Calculated properties

crystal; symmetry; case; theory; G_H [GPa]; E_Hill [GPa]; elastic stiffness constant C11 [GPa]; elastic stiffness constant C12 [GPa]; elastic stiffness constant C13 [GPa]; elastic stiffness constant C33 [GPa]
Ta2Ni2AlIn; P-4m2; on the lattice of Ta2Pt2AlIn; DFT (PBEsol); 61.35; 147.6; 165.8; 44.34; 39.48; 167.7